Computed values

* InBiSe<sub>2</sub> [No. 160], R3m order with 55% unlike pairs: PET-OMAD-S (machine-learned potential) energy difference ΔE with respect to the R3m arrangement having 40% dissimilar-atom pairs 19.03 meV/atom
* RhCo2CuAl4 [R-3m]: LAK (remark: doubtful: it includes the strain energy of another functional's geometry) E<sub>f</sub> -0.48 eV per atom